DFT results

amorphous Ga2O3, O atom (bonded to 4 Ga; to 3 Ga without the defect; 2.51 Å from the defect) at interstitial H (charge -1; as H on metal; nearest metals Ga at 1.6 Å, Ga at 1.8 Å, Ga at 3.3 Å, Ga at 3.3 Å and Ga at 3.4 Å)
functional: HSE06 on r²SCAN geometries
remark: such values missed their lab check; a learned potential made the glass; usually not the lowest form at this charge
quadrupole coupling C_Q of ¹⁷O: 2.86 MHz